DFT results

hybrid DFT (HSE06) gives an O vacancy near the interface of amorphous ZrO2 on amorphous Al2O3 (5.2 Å into the amorphous Al2O3 from interface 2, at a site bonded to 3 Al) (remark: one site in one model; shallow levels aren't counted; a lower structure may be missing) a stable charge state at the a-ZrO₂ VBM of 2 e and a charge state of lowest formation energy at the conduction band minimum of amorphous ZrO₂ of 0.00 e.